Simulation summary

crystal, space group, case, functional, remark, top optical phonon [cm⁻¹]
TiNa₂O₃, "C2/c, monoclinic", -, DFT (r2SCAN), without LO-TO splitting, 798
FeB-type HfSi, Pnma, at 7.5 GPa, PET-OMAD-S (machine-learned potential), without LO-TO splitting, 435
HgZnS2, Pna21, "+2% biaxial strain in the (001) plane, other dimensions held", DFT-PBEsol, without LO-TO splitting, 306
InAl2PAs2, I-4m2, at 3 GPa, DFT (r2SCAN), without LO-TO splitting, 421
Zn₃CdSe₃Te, "P3m1, trigonal", +0.75% strain applied along the [112̄0] axis, optPBE-vdW, without LO-TO splitting, 211
Zn₃Mg₃S₂Se₄, "Cm, monoclinic", -1% strain applied along the [010] axis, MACE-MPA-0 (machine-learned potential), without LO-TO splitting, 328
ThSe₂Cl₂, "C2/m, monoclinic", "(001) biaxial strain, ε = -1.5%", rVV10, without LO-TO splitting, 266
RuNbTa, "Fmmm, orthorhombic", -, DFT-PBEsol, without LO-TO splitting, 281
cubic Ti₃Sb, -, -, DFT (r2SCAN), without LO-TO splitting, 316
TiNbMoAl, P4mm, +3.6% shear strain between [001] and [110], DFT (r2SCAN), without LO-TO splitting, 322
Hg₃As₂I₂, "C2/m, monoclinic", at p = 2 GPa, DFT (LDA), without LO-TO splitting, 225
Rb2H2SSe, Pm, -, DFT (r2SCAN), without LO-TO splitting, 2652
MgFePt2, P4/mmm, "+1% biaxial strain in the (001) plane, other dimensions held", DFT-PBEsol, without LO-TO splitting, 295
GaAlIn₂Se₄, "P1, triclinic", "(001) in-plane biaxial strain of +1.6%, no out-of-plane cell relaxation", DFT-PBEsol, without LO-TO splitting, 365
AlWO₄, "Cmmm, orthorhombic", "(010) biaxial strain, ε = +3.6%", DFT-PBEsol, without LO-TO splitting, 805
PtSrBaI, "P2₁/m, monoclinic", -, DFT (r2SCAN), without LO-TO splitting, 134